Benchmark for delta-Pd2Al3 (P-3m1)

Density. Calculations give 6.18 g/cm³ with r²SCAN+rVV10, 6.139 g/cm³ with DFT (r2SCAN), 6.183 g/cm³ with DFT (PBEsol), 6.09 g/cm³ with optB86b-vdW, 6.14 g/cm³ with vdW-DF-cx, 6.08 g/cm³ with rev-vdW-DF2, 6.002 g/cm³ with DFT (PBE) and 6.16 g/cm³ with MS2. In the lab it is 6.132 g/cm³ (X-ray).

Lattice constant a. Calculations give 4.241 Å with DFT (PBE), 4.2 Å with DFT (PBEsol) and 4.211 Å with DFT (r2SCAN). Experiment gives 4.22 Å (Ni2Al3 type (D5_13), hexagonal, X-ray diffraction).

Melting point. Calculations give 1410 K with DFT (r2SCAN). Measurements give 940 °C, or 1213 K (incongruent).